Computed values

Crystal & Space group & System & Functional & Remark & Result \\
\hline
SrAuCuSi2 & I-4m2 & - & vdW-DF3-opt2 & - & density of states N(E) averaged over approximately E$_{F}$ ± 0.2 eV 0.314 states/eV per atom \\
Hf$_{2}$NiP(010) surface & P2$_{1}$/m, #11 & 7.1 Å thick layer & DFT (PBEsol) & - & theoretical band gap 0.0 eV \\
ZrMoO$_{4}$(110) surface & I4$_{1}$/amd, #141 & 3.5 Å thick layer & PBEsol+SOC & - & magnetic moment 0.2 μB/atom \\
SrPt$_{2}$Zn$_{3}$ & P6/mmm, #191 & neutral oxygen interstitial, 36-atom cell, μ$_{i}$ = μ$_{i}$(pure element) & BEEF-vdW & doubtful: it includes the strain energy of another functional's geometry & defect formation energy -2.8 eV \\
chalcopyrite AgAlSe$_{2}$ & - & indium-on-silver substitution, substitution level 1/8 & revPBE0 & - & theoretical energy gap between occupied and unoccupied states 1.201 eV \\
CsCu$_{2}$Cl$_{2}$I(100) surface & P2$_{1}$/m, #11 & 7.1 Å thick layer & HSE06 hybrid DFT & - & average distance from each atom to its closest neighbor 2.566 angstrom; vertical distance between the film's topmost and bottommost nuclei 5.614 angstrom; minimum interatomic distance 2.317 angstrom \\
CdZn5SSe5 & Cm & neutral Zn interstitial, 36-atom cell, from the pure elements & MACE-MPA-0 (machine-learned potential) & - & defect formation energy 1.8 eV \\
Sc2Pd2Sn & R-3m & - & r2SCAN meta-GGA & - & volume 18 Å³ per atom \\
CaMgIn & P31m, #157 & neutral antisite calcium on the magnesium sublattice, supercell of 27 atoms & DFT (PBEsol) & - & density of states N(E) averaged over approximately E$_{F}$ ± 0.4 eV 0.586 states/eV per atom \\
Sc4InN3 & P63/mmc & neutral Sc interstitial, 48-atom cell & HSE06 hybrid DFT & - & density of states N(E) averaged over approximately E$_{F}$ ± 0.4 eV 0.240 states/eV per atom \\
tetragonal Heusler FeRh$_{2}$Sn(100) surface & - & 8.2 Å thick layer & HSE06 hybrid DFT & - & WF 4.4 eV \\
Ba$_2$LaO$_6$Ru & P$\bar{1}$ & Br replacing O ($\mathrm{Br_{O}}$) (site 3 of 3), 1 out of 18 & r2SCAN meta-GGA & not the ground state & a-axis length 5.987 angstrom; lattice parameter b 6.056 angstrom; cell parameter along the c axis 6.244 angstrom; average nearest-neighbor distance at the doped site 2.473 angstrom; volume change per atom 3.760 % \\
Cr$_{4}$TiSe$_{8}$ & P$\bar{3}$m1, #164 & - & DFT (PBEsol) & - & density of states N(E) averaged over approximately E$_{F}$ ± 0.4 eV 0.473 states/eV per atom; spin polarization near the Fermi level 43.92 %; highest spin magnetic moment among all atomic sites 2.670 μ_B \\
Ca2PtO4 & Pbam & (100) surface, 5.7 Å film & HISS+SOC & - & theoretical direct gap E$_{g}$,dir 2.089 eV \\
LaCo2As2 & I4/mmm & (101) surface, 11.2 Å film & WC & - & WF 4.4 eV \\
LaPd & Pnma & Au substituting for Pd, 1 in 16 & DFT (PBEsol) & - & density of states N(E) averaged over approximately E$_{F}$ ± 0.4 eV 0.758 states/eV per atom \\